Within r2SCAN+rVV10, the etch step *Si + *NH2 + HBr(g) → *Si-Br + NH3(g) (HBr turning NH2 into NH3; once the site has reacted with 2 HBr) on clean β-Si3N4(0001) surface (1.50 nm² surface cell) (remark: a ligand bridges two atoms, which the equation doesn't show; the surface is metastable, as it has a lower form) is found to have a final-state length of the newly formed Si–Br bond of 2.19 Å.